compound & symmetry & theory & calculated band gap [eV] \\
\hline
cubic CoMgSb & F$\bar{4}$3m, #216 & HSE06 & 0.0 \\